Simulation summary

Q: What does DFT (r2SCAN) give for the Pt-Al compound PtAl2 in Fm-3m, No. 225 (fluorite structure, [100] tension at a constant hydrostatic pressure of 8 GPa, other stress components relaxed, stress and strain relative to the hydrostatic state) (remark: past the first instability in r2SCAN)?
A: The smallest aluminum–aluminum separation at maximum stress between atoms that were neighbours at zero strain is 2.49 Å, the largest separation of initially neighboring aluminum atoms at the highest stress reached is 4.57 Å, the minimum Pt–Al distance at maximum stress among atoms that are neighbors in the unstrained crystal is 2.88 Å and the longest Pt-Al distance at maximum stress among pairs that are neighbours in the undeformed lattice is 2.88 Å.